## CuAlI2Br2 in C2
r2SCAN+rVV10 results
distance to the next valence band: 0.00 eV

## ScI$_{3}$ in No. 148
r2SCAN+rVV10 results
bulk over shear modulus: 1.50
longitudinal sound speed: 2.42 km/s
transverse sound speed: 1.44 km/s
mean sound speed: 1.59 km/s
Debye temperature: 141 K
minimum lattice thermal conductivity: 0.26 W/(m K)

## YSc$_{4}$ in No. 139
r2SCAN meta-GGA results
states at the Fermi level: 1.11 per eV per atom

## K$_{3}$AgSe$_{2}$ in No. 167
r2SCAN+rVV10 results
electron effective mass: 0.38 electron masses

## Y$_{4}$Rh$_{2}$CuGa in No. 123
r2SCAN meta-GGA results
states at the Fermi level per eV per atom of its element (Y 4d): 0.57
states at the Fermi level per eV per atom of its element (Rh 4d): 0.45
states at the Fermi level per eV per atom of its element (Cu 3d): 0.10
states at the Fermi level per eV per atom of its element (Ga 4s): 0.045
states at the Fermi level per eV per atom of its element (Ga 4p): 0.58

## MgAgZn in No. 71
r2SCAN meta-GGA results
unscreened plasma energy of free electrons: 7.50 eV
least unscreened plasma energy over polarisations: 7.23 eV
lowest plasmon: 9.30 eV
plasmonic quality −ε1/ε2 at 633 nm: 1.1
sunlight absorbed by an opaque piece: 20 %
daylight through a 10 nm film: 23 %

## Sc5Pd4Ag in P4/mmm
r2SCAN meta-GGA results
bulk modulus: 114 GPa

## CuNiTe in F-43m
r2SCAN meta-GGA results
remark: metallic, and in good metals electrons carry most of the heat
electronic thermal conductivity by Wiedemann Franz at 300 K: 42 W/(m K)
bulk over shear modulus: 5.10
longitudinal sound speed: 4.14 km/s
transverse sound speed: 1.63 km/s
mean sound speed: 1.85 km/s
Debye temperature: 216 K
minimum lattice thermal conductivity: 0.64 W/(m K)

## HfZr3O8 in P1
r2SCAN meta-GGA results
mean Bader charge (Hf): 2.74 e
mean Bader charge (Zr): 2.69 e
mean Bader charge (O): -1.35 e

## CsK$_{2}$Sn$_{2}$Cl$_{7}$ in No. 44
r2SCAN+rVV10 results
electron mass (along a): 0.21 m_e
electron mass (along c): 1.6 m_e

## C$_{2}$H$_{8}$Cl$_{3}$MnN in No. 14
r2SCAN+rVV10 results
bulk modulus: 18 GPa

## Zr4GeTe4 in C2/m
r2SCAN+rVV10 results
absorption of a small sphere in water (400 to 700 nm): 15 μm²/μm³
absorption of a small sphere in water (700 to 1350 nm): 4.7 μm²/μm³

## NbWB in No. 63
r2SCAN meta-GGA results
colour CIELAB (L*): 78
colour CIELAB (a*): -1
colour CIELAB (b*): 5
colour CIELAB (C*): 5

## HfMnRu$_{2}$ in No. 123
r2SCAN meta-GGA results
resistivity times mean free path along worst axis: 13.6 ×10⁻¹⁶ Ω m²
spin polarisation of current: 1 %

## C14H10CoN6O4 in Cc
r2SCAN+rVV10 results
mean spins with what they induce (Co): 3 μB

## Y$_{5}$ScAg$_{4}$ in No. 123
r2SCAN meta-GGA results
volume: 25.1 Å³ per atom